Simulation summary

formula & symmetry & theory & result \\
\hline
MoSiP3O11 & R-3c & r²SCAN+U & average Bader charge of Mo 2.16 e; average Bader charge of Si 3.37 e; average Bader charge of P 3.90 e; average Bader charge of O -1.57 e \\
CsRh(SeO4)2 & P-3 & HSE06 & computed band gap E_g 3.84 eV \\